DFT results

TiO2(B) (space group C2/m) by PBEsol → average electron effective mass 2.00 m0 [lab value: TiO2 (anatase, I41/amd): electron mass 1 m_e (smallest effective mass, slightly oxygen-deficient)]